PBEsol predicts that a (10-13)-oriented surface of Hf3GeB4 [P-6m2] has a surface energy of 2.73 J/m2.

r2SCAN gives Zr2Se3S3 [P21/m] a density of 4.58 g/cm³, an energy above competing phases of 24 meV/atom and a cohesive energy of 4.79 eV/atom.

DD-r2SCANH with spin-orbit coupling gives Ba2ZrNbO6 [R-3] a calculated band gap of 2.25 eV.

RPBE gives a (112)-oriented surface of Mg-Cu-Ga compound MgCuGa2 [Cmcm] (slab: large) (remark: relaxed again to a volume 8% larger than its try's) an adsorption energy of C by RPBE of 3.15 eV, an adsorption energy of CO by RPBE of -0.59 eV and an adsorption energy of C less that of CO by RPBE of 3.75 eV.